r2SCAN+rVV10 run on otherwise Cl-covered Si(001)-2×1, reaction Si(SiH3)4(g) → Si(SiH3)3* + SiH3* (dissociative adsorption) at the two atoms of one dimer (bare Si and bare Si), 2.36 nm² cell (remark: this method missed its lab check on barriers) finished: activation barrier (from the adsorbed state) = 1.16 eV, transition-state energy (relative to the separated reactants) = 0.02 eV, reverse barrier = 2.04 eV, overall barrier (largest rise from any state to a later one) = 1.16 eV
rev-vdW-DF2//r2SCAN+rVV10 run on dried amorphous SiO2, with strained, exposed Si and 1.4 free OH per nm², reaction HfCp(NMe2)3 → Hf(C5H5)(NMe2)2* + NMe2* (opening one of the surface's Si-O bonds; HfCp(NMe2)3 = (cyclopentadienyl)tris(dimethylamido)hafnium), 1.45 nm² cell (remark: r2SCAN+rVV10 missed its lab check on barriers; a lower path may exist; an unconfirmed saddle; one patch of a glass that a learned potential made; the adsorbed molecule has a nearly broken bond; the slab has a lower form) finished: activation barrier (from the adsorbed state) = 1.24 eV